Relaxed structures from a DFT study of interstitial H at the Cd core of the 30° Shockley partial in CdTe (F-43m)

They can include metastable forms and reference structures, such as a clean host or a free molecule. Learned potentials proposed many of the starting structures, and made any amorphous part.

The defect in the dipole's cell (Cd288HTe288), relaxed in r2SCAN:
577
Lattice="24.8616 -22.7179 1.0841 23.4425 22.7179 -1.3517 0 0 18.5481" pbc="T T T"
Te 14.414 10.804 -0.657
Cd 33.179 11.876 -0.664
Te 30.52 10.89 -0.55
Te 19.818 7.053 -0.489
Te 27.889 7.092 -0.455
Cd 30.544 8.067 -0.528
Te 22.484 10.843 -0.486
Cd 17.102 11.751 -0.548
Cd 25.159 11.803 -0.488
Te 17.138 14.612 -0.542
Te 25.177 14.642 -0.463
Cd 19.831 15.555 -0.469
Cd 27.854 15.614 -0.505
Cd 27.957 4.262 -0.359
Cd 22.493 7.998 -0.449
Te 19.885 18.405 -0.387
Te 27.899 18.447 -0.42
Cd 22.581 19.372 -0.37
Te 30.872 -0.482 -0.125
Cd 17.449 0.367 -0.057
Cd 25.516 0.473 -0.139
Cd 33.493 0.524 -0.129
Te 20.353 -4.251 0.125
Cd 23.008 -3.308 0.058
Cd 31.08 -3.307 0.135
Te 36.627 -4.204 0.208
Te 33.931 -8.053 0.256
Te 17.762 -8.035 0.344
Cd 36.617 -7.072 0.341
Cd 15.044 -3.248 0.341
Cd 12.416 -7.074 0.614
Cd 39.345 -3.377 0.611
Te 9.738 -8.03 0.732
Te 12.4 -4.279 0.691
Cd 7.137 -3.283 0.848
Te 39.592 -0.501 0.903
Te 47.589 -0.5 0.857
Cd 44.944 0.469 0.92
Te 7.234 -0.45 0.963
Cd 4.599 0.496 1.087
Te 4.872 3.331 1.328
Cd 7.595 4.24 1.34
Cd 39.952 4.385 1.327
Te 7.657 7.097 1.446
Te 39.926 7.186 1.409
Cd 37.235 0.766 1.563
Te 13.127 3.165 1.624
Te 37.252 3.52 1.639
Cd 10.373 7.963 1.564
Cd 34.537 8.139 1.63
Te 34.531 10.947 1.646
Cd 13.08 11.785 1.648
Te 15.772 7.026 1.74
Cd 15.784 4.158 1.786
Te 31.901 7.122 1.787
Cd 18.452 7.968 1.823
Te 18.452 10.826 1.777
Te 26.507 10.868 1.829
Cd 21.134 11.773 1.829
Cd 29.176 11.837 1.773
Te 21.164 14.621 1.849
Te 29.184 14.665 1.806
Te 21.268 3.299 1.934
Cd 31.938 4.302 1.868
Te 23.863 7.079 1.876
Cd 26.529 8.034 1.86
Cd 23.847 15.582 1.86
Te 23.899 18.423 1.942
Cd 26.584 19.4 1.907
Cd 13.606 0.292 1.992
Te 29.31 3.306 1.969
Cd 23.932 4.241 1.969
Te 26.872 -0.487 2.189
Te 34.872 -0.498 2.201
Cd 21.508 0.473 2.171
Cd 29.514 0.485 2.181
Te 18.873 -0.488 2.256
Cd 24.398 -18.447 2.444
Te 24.376 -4.255 2.38
Te 32.495 -4.264 2.438
Cd 27.039 -3.318 2.371
Te 21.714 -19.42 2.516
Te 24.468 -15.609 2.53
Cd 27.153 -14.663 2.505
Te 27.168 -11.818 2.526
Te 21.775 -8.028 2.542
Te 29.848 -8.037 2.49
Cd 24.441 -7.087 2.485
Cd 35.186 -3.362 2.492
Cd 19.004 -3.31 2.451
Cd 19.171 -14.614 2.625
Te 35.255 -11.882 2.631
Cd 21.814 -10.854 2.569
Cd 29.846 -10.885 2.557
Cd 32.53 -7.121 2.557
Te 16.369 -4.286 2.625
Te 19.141 -11.798 2.667
Te 37.956 -8.061 2.658
Cd 16.416 -7.095 2.671
Cd 13.77 -10.846 2.849
Te 13.751 -8.038 2.915
Cd 40.657 -7.156 2.852
Te 40.704 -4.292 2.926
Cd 43.419 -3.367 3.016
Cd 11.124 -3.282 3.037
Cd 8.413 -7.074 3.059
Te 8.441 -4.256 3.148
Te 43.592 -0.518 3.226
Cd 40.982 0.518 3.228
Te 11.192 -0.477 3.327
Cd 8.582 0.526 3.262
Te 3.266 -0.475 3.398
Cd 0.619 0.479 3.451
Te 41.184 3.32 3.627
Te 8.953 3.338 3.663
Cd 38.587 8.124 3.741
Cd 11.723 4.164 3.868
Te 11.709 7.035 3.899
Te 35.901 7.22 3.939
Cd 35.857 4.426 3.971
Te 14.414 10.821 3.976
Cd 33.181 11.879 3.973
Te 17.217 3.277 4.147
Cd 14.407 7.944 4.051
Cd 30.545 8.068 4.108
Te 30.522 10.892 4.087
Cd 17.101 11.759 4.089
Te 17.134 14.619 4.087
Cd 27.857 15.616 4.132
Te 33.287 3.326 4.195
Cd 19.885 4.217 4.244
Te 19.824 7.064 4.154
Te 27.888 7.097 4.181
Cd 22.5 8.005 4.192
Te 22.485 10.848 4.151
Cd 25.161 11.805 4.15
Te 25.181 14.643 4.174
Cd 19.826 15.557 4.166
Te 19.884 18.407 4.249
Te 27.9 18.448 4.214
Te 25.305 3.301 4.298
Cd 27.953 4.269 4.277
Cd 22.58 19.372 4.268
Te 14.908 -0.508 4.501
Te 22.87 -0.48 4.499
Te 30.875 -0.502 4.505
Cd 25.517 0.474 4.494
Cd 33.487 0.523 4.506
Cd 17.528 0.466 4.58
Cd 28.407 -18.45 4.735
Te 28.416 -4.26 4.697
Cd 23.016 -3.308 4.693
Cd 31.092 -3.338 4.736
Te 25.71 -19.404 4.757
Cd 20.426 -18.433 4.842
Te 28.488 -15.603 4.818
Cd 31.185 -14.683 4.848
Cd 25.819 -10.872 4.842
Te 25.8 -8.034 4.802
Cd 28.473 -7.1 4.798
Te 20.365 -4.261 4.767
Te 36.624 -4.211 4.838
Te 20.468 -15.606 4.934
Cd 23.147 -14.65 4.852
Te 23.145 -11.816 4.884
Te 31.216 -11.826 4.86
Cd 33.916 -10.925 4.945
Te 33.924 -8.056 4.863
Cd 20.423 -7.083 4.863
Cd 15.028 -3.287 4.944
Cd 17.798 -10.857 4.995
Te 17.764 -8.042 4.984
Cd 36.606 -7.09 4.956
Te 15.119 -11.784 5.156
Cd 39.336 -3.38 5.244
Cd 12.419 -7.083 5.252
Te 9.738 -8.026 5.371
Te 12.395 -4.279 5.352
Cd 7.141 -3.287 5.478
Te 39.591 -0.504 5.539
Te 47.584 -0.5 5.494
Te 7.25 -0.452 5.587
Cd 44.939 0.468 5.556
Cd 4.612 0.497 5.721
Cd 12.494 0.292 5.827
Te 4.883 3.331 5.963
Cd 7.611 4.235 5.992
Cd 39.953 4.383 5.961
Te 39.927 7.184 6.046
Te 7.663 7.094 6.082
Cd 37.235 0.766 6.197
Te 13.041 3.159 6.184
Cd 10.383 7.945 6.232
Te 37.252 3.52 6.276
Cd 34.537 8.139 6.267
Te 34.532 10.947 6.282
Cd 13.075 11.791 6.277
Cd 15.75 4.064 6.442
Te 15.748 6.963 6.374
Te 31.9 7.123 6.424
Te 18.442 10.806 6.409
Cd 29.177 11.835 6.41
Te 29.181 14.662 6.444
Cd 31.937 4.304 6.505
Te 23.867 7.079 6.514
Cd 18.418 7.943 6.461
Cd 26.533 8.034 6.501
Te 26.508 10.868 6.467
Cd 21.123 11.763 6.466
Te 21.162 14.613 6.481
Cd 23.844 15.579 6.496
Cd 26.587 19.399 6.544
Te 21.277 3.298 6.578
Te 29.309 3.306 6.601
Cd 23.939 4.242 6.608
Te 23.901 18.421 6.578
Te 26.869 -0.485 6.824
Te 34.871 -0.498 6.835
Cd 21.52 0.47 6.806
Cd 29.512 0.484 6.8
Te 18.886 -0.481 6.889
Te 24.375 -4.254 7.018
Cd 27.038 -3.317 7.001
Cd 24.395 -18.447 7.079
Cd 27.151 -14.662 7.133
Te 29.844 -8.035 7.12
Cd 24.437 -7.086 7.111
Cd 32.526 -7.116 7.14
Te 32.492 -4.26 7.066
Cd 35.184 -3.362 7.113
Cd 18.99 -3.308 7.07
Te 21.711 -19.421 7.152
Te 24.467 -15.61 7.165
Te 27.166 -11.818 7.158
Cd 21.815 -10.855 7.207
Cd 29.843 -10.883 7.153
Te 21.772 -8.029 7.182
Cd 19.172 -14.615 7.261
Te 35.256 -11.892 7.27
Te 19.142 -11.799 7.307
Te 37.955 -8.056 7.286
Cd 16.418 -7.08 7.301
Te 16.357 -4.275 7.258
Cd 13.771 -10.843 7.486
Cd 40.657 -7.154 7.482
Te 13.755 -8.035 7.554
Te 40.703 -4.291 7.56
Cd 8.409 -7.075 7.7
Cd 43.418 -3.367 7.651
Cd 11.085 -3.216 7.669
Te 8.427 -4.259 7.788
Te 43.591 -0.517 7.864
Cd 8.645 0.422 7.902
Cd 40.98 0.518 7.862
Te 3.271 -0.475 8.028
Cd 0.622 0.476 8.083
Te 11.236 -0.484 8.161
Te 8.932 3.28 8.313
Te 41.182 3.32 8.263
Cd 38.588 8.127 8.377
Cd 11.708 4.005 8.524
Te 11.725 6.931 8.534
Cd 35.858 4.428 8.607
Te 35.902 7.223 8.576
Te 14.41 10.807 8.601
Cd 33.18 11.876 8.61
Cd 14.395 7.928 8.67
Cd 30.544 8.067 8.746
Te 30.521 10.891 8.725
Cd 17.099 11.751 8.718
Te 17.14 14.613 8.712
Te 17.205 3.224 8.789
Te 33.288 3.33 8.831
Te 19.818 7.053 8.784
Te 27.889 7.092 8.821
Cd 22.493 7.999 8.825
Te 22.484 10.843 8.785
Cd 25.16 11.804 8.786
Te 25.177 14.642 8.812
Cd 19.833 15.555 8.798
Cd 27.854 15.614 8.769
Te 25.308 3.3 8.938
Cd 19.857 4.202 8.872
Cd 27.958 4.262 8.917
Te 19.885 18.406 8.882
Te 27.898 18.447 8.854
Cd 22.581 19.372 8.902
Te 14.864 -0.555 8.959
Te 22.869 -0.479 9.142
Te 30.871 -0.477 9.136
Cd 25.517 0.473 9.133
Cd 33.492 0.526 9.14
Cd 17.45 0.368 9.217
Te 28.413 -4.259 9.33
Cd 23.009 -3.309 9.33
Cd 31.076 -3.304 9.34
Te 25.708 -19.406 9.391
Cd 28.405 -18.456 9.364
Te 25.786 -8.038 9.435
Cd 28.449 -7.099 9.41
Te 20.354 -4.251 9.4
Cd 20.426 -18.435 9.478
Te 28.48 -15.608 9.45
Cd 23.146 -14.653 9.487
Cd 31.177 -14.701 9.475
Te 23.147 -11.819 9.521
Te 31.197 -11.838 9.473
Cd 25.822 -10.877 9.476
Cd 33.87 -10.913 9.532
Te 33.934 -8.05 9.456
Cd 20.421 -7.074 9.501
Te 36.627 -4.2 9.47
Te 20.467 -15.607 9.571
Cd 17.798 -10.85 9.631
Te 17.762 -8.034 9.619
Cd 36.62 -7.069 9.576
Cd 15.044 -3.246 9.616
Te 15.12 -11.781 9.792
Cd 12.417 -7.073 9.889
Cd 39.345 -3.377 9.88
Te 9.739 -8.029 10.007
Te 12.401 -4.278 9.965
Cd 7.137 -3.283 10.122
Te 47.587 -0.501 10.128
Te 39.592 -0.502 10.177
Te 7.234 -0.449 10.237
Cd 44.942 0.468 10.191
Cd 4.599 0.497 10.36
Te 4.874 3.334 10.6
Cd 7.596 4.247 10.611
Cd 39.952 4.385 10.596
Te 7.658 7.112 10.72
Te 39.926 7.186 10.682
Cd 37.235 0.766 10.836
Cd 10.391 7.94 10.8
Te 13.123 3.173 10.893
Te 37.252 3.52 10.913
Cd 34.538 8.138 10.905
Te 34.532 10.946 10.92
Cd 13.133 11.778 10.93
Te 15.771 7.025 11.006
Te 18.454 10.827 11.043
Cd 29.176 11.837 11.047
Cd 15.785 4.155 11.057
Cd 31.938 4.303 11.143
Te 31.901 7.122 11.062
Cd 18.451 7.968 11.095
Cd 26.53 8.033 11.136
Te 26.507 10.868 11.104
Cd 21.136 11.774 11.1
Te 21.162 14.623 11.12
Te 29.183 14.665 11.081
Cd 23.846 15.583 11.134
Te 21.269 3.299 11.209
Te 29.312 3.3 11.243
Cd 23.932 4.24 11.243
Te 23.863 7.079 11.15
Te 23.898 18.424 11.216
Cd 26.584 19.402 11.18
Cd 13.602 0.298 11.263
Cd 21.509 0.473 11.445
Te 18.874 -0.488 11.531
Te 26.873 -0.486 11.462
Te 34.87 -0.496 11.474
Cd 29.519 0.477 11.451
Cd 32.408 -7.062 11.588
Cd 27.038 -3.316 11.636
Cd 24.396 -18.45 11.715
Te 24.376 -4.255 11.653
Te 32.475 -4.219 11.679
Cd 35.192 -3.358 11.748
Cd 19.005 -3.31 11.725
Te 21.712 -19.421 11.788
Te 24.463 -15.611 11.802
Cd 27.146 -14.669 11.767
Te 35.28 -11.871 11.85
Te 27.164 -11.823 11.799
Cd 21.815 -10.855 11.842
Cd 29.841 -10.897 11.756
Te 21.774 -8.029 11.816
Te 29.793 -8.049 11.754
Cd 24.439 -7.086 11.753
Cd 19.171 -14.614 11.897
Te 19.142 -11.798 11.941
Te 37.979 -8.068 11.896
Cd 16.417 -7.093 11.945
Te 16.37 -4.285 11.9
Cd 13.771 -10.846 12.124
Cd 40.685 -7.154 12.112
Te 13.752 -8.037 12.19
Te 40.708 -4.291 12.198
Cd 8.413 -7.074 12.333
Cd 43.424 -3.367 12.287
Cd 11.124 -3.279 12.311
Te 8.441 -4.256 12.422
Te 43.595 -0.517 12.5
Cd 8.58 0.529 12.536
Cd 40.989 0.526 12.493
Te 11.19 -0.474 12.601
Te 3.266 -0.473 12.671
Cd 0.616 0.474 12.724
Te 8.95 3.343 12.937
Te 41.185 3.326 12.898
Cd 38.588 8.124 13.015
Cd 11.72 4.165 13.138
Cd 35.858 4.425 13.245
Te 11.701 7.044 13.17
Te 35.902 7.22 13.213
Te 14.439 10.802 13.249
Cd 33.18 11.879 13.247
Cd 14.411 7.917 13.325
Te 17.216 3.277 13.42
Te 19.823 7.065 13.427
Cd 30.544 8.068 13.382
Te 22.484 10.849 13.424
Te 30.521 10.892 13.361
Cd 17.126 11.761 13.363
Cd 25.161 11.806 13.424
Te 17.135 14.62 13.361
Te 25.178 14.644 13.449
Cd 19.831 15.558 13.441
Cd 27.855 15.616 13.406
Te 33.287 3.327 13.47
Cd 19.884 4.217 13.518
Te 27.889 7.093 13.456
Cd 22.499 8.006 13.465
Te 19.884 18.408 13.523
Te 27.899 18.449 13.488
Cd 22.58 19.371 13.542
Te 25.306 3.3 13.572
Cd 27.956 4.264 13.552
Te 14.906 -0.506 13.772
Te 22.872 -0.48 13.773
Te 30.877 -0.504 13.783
Cd 25.518 0.474 13.769
Cd 33.488 0.525 13.781
Cd 17.527 0.466 13.853
Te 25.704 -19.408 14.03
Cd 28.402 -18.468 14.008
Te 20.367 -4.26 14.042
Te 28.412 -4.252 13.972
Cd 23.018 -3.308 13.969
Cd 31.088 -3.34 14.018
Cd 20.428 -18.431 14.114
Te 28.461 -15.617 14.092
Cd 31.148 -14.722 14.122
Cd 23.146 -14.65 14.127
Te 31.144 -11.834 14.138
Cd 25.82 -10.871 14.116
Te 25.791 -8.034 14.077
Te 33.916 -7.659 14.105
Cd 20.425 -7.083 14.138
Cd 28.452 -7.082 14.077
H 33.879 -5.998 14.1
Te 36.654 -4.172 14.113
Te 20.467 -15.604 14.208
Te 23.147 -11.815 14.158
Cd 33.908 -11.667 14.245
Cd 36.825 -7.037 14.234
Cd 15.027 -3.285 14.218
Cd 17.799 -10.857 14.269
Te 17.766 -8.042 14.259
Te 15.12 -11.784 14.43
Cd 12.418 -7.082 14.526
Cd 39.372 -3.345 14.52
Te 9.738 -8.026 14.645
Te 12.395 -4.277 14.625
Cd 7.14 -3.288 14.751
Te 39.603 -0.481 14.815
Te 47.584 -0.501 14.769
Cd 44.94 0.469 14.83
Te 7.25 -0.452 14.86
Cd 4.612 0.496 14.996
Cd 12.493 0.295 15.1
Te 4.883 3.332 15.239
Cd 39.953 4.382 15.235
Cd 7.61 4.237 15.268
Te 39.927 7.184 15.32
Te 7.663 7.103 15.356
Cd 37.232 0.763 15.475
Te 13.037 3.163 15.455
Cd 10.405 7.887 15.549
Cd 34.537 8.139 15.541
Cd 13.134 11.778 15.547
Te 37.252 3.518 15.551
Te 34.532 10.947 15.556
Cd 15.75 4.059 15.718
Te 15.748 6.959 15.654
Te 31.9 7.122 15.698
Cd 18.419 7.941 15.735
Te 18.445 10.806 15.689
Te 26.507 10.867 15.741
Cd 21.127 11.764 15.743
Cd 29.176 11.835 15.684
Te 29.18 14.663 15.717
Cd 31.937 4.303 15.781
Te 23.866 7.079 15.787
Cd 26.533 8.034 15.773
Te 21.159 14.614 15.759
Cd 23.842 15.579 15.771
Cd 26.587 19.398 15.818
Te 21.276 3.298 15.851
Te 29.311 3.3 15.877
Cd 23.938 4.242 15.882
Te 23.9 18.421 15.854
Te 26.871 -0.485 16.101
Te 34.87 -0.503 16.11
Cd 21.519 0.47 16.08
Cd 29.516 0.477 16.083
Te 18.885 -0.481 16.163
Te 24.377 -4.254 16.295
Cd 18.99 -3.307 16.344
Cd 27.039 -3.315 16.288
Te 21.71 -19.42 16.426
Cd 24.394 -18.449 16.355
Te 24.461 -15.611 16.441
Cd 27.144 -14.667 16.42
Te 27.162 -11.821 16.435
Te 29.813 -8.049 16.4
Cd 24.439 -7.085 16.397
Te 32.48 -4.233 16.375
Cd 35.195 -3.366 16.406
Cd 19.172 -14.615 16.536
Cd 21.816 -10.854 16.482
Cd 29.838 -10.895 16.505
Te 21.775 -8.028 16.458
Te 16.357 -4.276 16.531
Te 35.294 -11.922 16.628
Te 19.143 -11.799 16.581
Te 37.975 -8.068 16.598
Cd 16.418 -7.08 16.575
Cd 32.438 -7.079 16.616
Cd 13.771 -10.843 16.76
Te 13.755 -8.035 16.828
Cd 40.682 -7.152 16.77
Te 40.707 -4.289 16.838
Cd 43.423 -3.366 16.929
Cd 11.085 -3.216 16.943
Cd 8.409 -7.075 16.974
Te 8.427 -4.259 17.061
Te 43.595 -0.517 17.14
Cd 40.989 0.526 17.146
Cd 8.645 0.421 17.175
Te 3.271 -0.476 17.303
Te 11.236 -0.483 17.433
Cd 0.622 0.477 17.359
Te 41.184 3.327 17.54
Te 8.931 3.278 17.585
Cd 38.588 8.126 17.651
Cd 11.71 3.993 17.807
Te 35.902 7.222 17.85
Cd 35.858 4.428 17.882
Te 11.729 6.916 17.852
Cd 14.396 7.924 17.952
Te 17.204 3.224 18.065
Te 33.289 3.327 18.105
Cd 19.856 4.201 18.146
Te 14.864 -0.557 18.232
Te 25.307 3.3 18.211
Te 22.868 -0.479 18.416
Cd 28.405 -18.456 18.642
Te 28.417 -4.261 18.612
Te 25.708 -19.406 18.666
Te 28.481 -15.608 18.729
Te 25.794 -8.036 18.716
Cd 28.462 -7.1 18.73
Cd 20.428 -18.432 18.755
Te 20.468 -15.605 18.846
Cd 23.147 -14.651 18.767
Cd 31.178 -14.702 18.761
Te 23.148 -11.817 18.796
Te 31.198 -11.839 18.792
Cd 25.822 -10.874 18.759
Cd 20.421 -7.073 18.777
Cd 17.798 -10.85 18.905
Cd 33.871 -10.916 18.895
Te 15.12 -11.782 19.066
